Calculations on the recoil ejection of TiCl2 from the surface of initially bare TiN(100), then modified (N replaced by 3 Cl: 2.8 per nm²) (kick along the outward normal to the group TiCl2 as a whole with ligands that it shared with its neighbours, which has 3 Ti-N and 5 Cl-Ti bonds to the surface and whose Ti lies 2.69 Å below the highest atom, 0.71 nm² cell at 0 K, one trajectory after a recoil of 11.29 eV) with r²SCAN molecular dynamics yield a magnetic moment within the TiCl2's atomic spheres (at 13.69 fs) of 0.00 μB, a magnetic moment within the TiCl2's atomic spheres (at 27.9 fs) of 1.10 μB, a magnetic moment within the TiCl2's atomic spheres (at 43.75 fs) of 1.30 μB, a magnetic moment within the TiCl2's atomic spheres (at 60.03 fs) of 1.39 μB, a magnetic moment within the TiCl2's atomic spheres (at 84.21 fs) of 1.28 μB and a magnetic moment within the TiCl2's atomic spheres (at 108.21 fs) of 1.21 μB.